DFT results

With DD-PBE0 on HSE06 geometries, we obtain for a vacancy on the N sublattice complexed with Sn on the Ga site (V_N–Sn_Ga) in wurtzite GaN in P6₃mc, hexagonal (charge +1, spin 1/2, about C1 symmetry, nucleus: Ga with 4 N at 1.93 to 1.95 Å, 3.13 Å from the atom with the most spin) (remark: the isotropic part lacks core polarization) a gallium-69 contact hyperfine constant of 53.5 MHz and an anisotropic part (A∥ − a_iso)/2 of the ⁶⁹Ga hyperfine interaction of 2.70 MHz. With HSE06, we obtain for Zn on the Ga site complexed with Ge on the Ga site (Zn_Ga–Ge_Ga) in monoclinic Ga₂O₃ (charge +1, spin 1/2, on the Ga site with 4 O at a mean 1.84 Å and the Ga site with 4 O at a mean 1.84 Å, about C1 symmetry, nucleus: Ga with 4 O at 1.82 to 1.87 Å, 3.23 Å from the atom with the most spin) (remark: the isotropic part lacks core polarization) a gallium-69 contact hyperfine constant of -25.8 MHz and an anisotropic part (A∥ − a_iso)/2 of the ⁶⁹Ga hyperfine interaction of 0.55 MHz.